First-principles data

* S in bcc W at the Σ = 3 symmetric tilt boundary, GB plane (111), rotation axis [1-10], one solute atom per 0.70 nm²: r2SCAN (remark: not checked against measurements) solute energy at the most stable free-surface site on either side of the fracture, relative to substitutional solution in bulk W (negative = segregates) -5.34 eV